rev-vdW-DF2 predicts that Al(N(CH3)2)3 adsorbed on Al/Ni-terminated NiAl(110) precovered with 3.0 (EtCp) per nm² (surface cell area 1.64 nm²) (remark: this method missed its lab check on clean surfaces; it may split as it lands) has an adsorption energy (negative if bound) of -0.91 eV.
r²SCAN+rVV10//rev-vdW-DF2 predicts that adsorbed NH3 on Me-amd-precovered (1.9 nm⁻²) Ru(0001) (1.59 nm² cell, Me-amd: N,N'-dimethylacetamidinate) (remark: the same calculation in rev-vdW-DF2 missed its lab check on clean surfaces) has an adsorption energy (negative if bound) of -1.03 eV.
RPBE-D3//r²SCAN+rVV10 predicts that CoCp2 adsorbed on bare InP(110) (adsorbed without dissociation, 0.68/nm²) (remark: the same calculation in r2SCAN+rVV10 missed its lab check) has an adsorption energy (negative if bound) of -0.88 eV.
r²SCAN+rVV10 gives AsH3 on bare La2O3(0001) in its hexagonal polymorph (adsorbed without dissociation, 0.83/nm²) (remark: not checked against measurements) an adsorption energy (negative if bound) of -0.36 eV.